CsAgPoTe (P4/nmm) by r2SCAN+rVV10 -> formation energy per atom -0.59 eV per atom
cubic perovskite KVF3 by GGA-PBE -> calculated electronic band gap 1.43 eV
CuMgNi3O5 (C2) by r²SCAN -> average volume per atom 9.2 Å³/atom
BaRh3P3 (Fmmm) by GGA-PBEsol -> formation energy per atom -0.92 eV per atom
NaGdSiS4 (Pnma) by r²SCAN -> average volume per atom 24.2 Å³/atom
K4O(O2) (C2/m) by r²SCAN -> theoretical density 2.41 g cm⁻³, energy relative to the most stable decomposition products 9 meV atom⁻¹, E_coh per atom 2.87 eV per atom
KZnCrF6 (R-3m) by r2SCAN+U -> calculated minimum direct band gap 3.73 eV
LaScBr3Cl3 (R3) by GGA-PBE -> theoretical density 2.85 g cm⁻³, energy relative to the most stable decomposition products 25 meV atom⁻¹, E_coh per atom 4.18 eV per atom
Ba2Ca3Gd2Te8 (P2) by r2SCAN+rVV10 -> theoretical density 5.30 g cm⁻³, E_coh per atom 4.46 eV per atom
KAgTe (P-6m2) by HSEsol -> formation energy per atom -0.73 eV per atom
Ta4W3Os2Cu (R-3m) by GGA-PBE -> formation energy per atom -0.13 eV per atom
Ge2SiO6 (Cmc21) by r2SCAN+rVV10 -> total magnetic moment per atom 0.00 μB/atom